BaSrCaRuO₆ in F4̄3m; PBEsol+SOC (remark: not the ground state; doubtful: it includes the strain energy of another functional's geometry); mixing energy relative to Ba₂CaRuO₆ and Sr₂CaRuO₆ in the Fm3̄m structure 2.149 meV atom⁻¹